| Compound | Symmetry | Case | Method | Result |
|---|---|---|---|---|
| Zn3InAlO6 | R3m | - | PET-MAD-S 1.6 (machine-learned potential) | average volume per atom 11.9 Å³ per atom |
| rhombohedral AsK₄PZn | R3m | +3% uniaxial deformation along [112̄0] | DFT-PBEsol | computed minimum direct energy gap 0.871 eV |